First-principles data

* AlMe2(OiPr) adsorbed on bare InP(110), coverage 0.68 per nm², intact: RPBE-D3//r2SCAN+rVV10 (remark: the same calculation in r2SCAN+rVV10 missed its lab check; counts from the monomer, though the vapour can be largely dimers) E_ad (negative values indicate attraction to the surface) -1.53 eV
* tricarbonyl(1,3-cyclohexadiene)ruthenium adsorbed on amorphous Si3N4 with 4.3 NH2 and 4.3 NH per nm², coverage 0.86 per nm², intact: rev-vdW-DF2//r2SCAN+rVV10 (remark: not checked against measurements; one small patch, and a learned potential made the glass; the surface is metastable, as it has a lower form) E_ad (negative values indicate attraction to the surface) -0.69 eV